First-principles data

| formula | case | functional | remark | b(⁹¹Zr) (axial hf coupling, A∥ = a + 2b) [MHz] |
|---|---|---|---|---|
| baddeleyite (ZrO2) | Sr_Zr-v_O associate, charge -1, spin 1/2, on the O site with 3 Zr at a mean 2.09 Å, about C1 symmetry, nucleus: Zr with 7 O at 2.04 to 2.29 Å, 3.53 Å from the atom with the most spin | HSE | hardly checked against measurements for such a metal; the orbital term is left out, and may be large; the isotropic part lacks core polarization | -0.69 |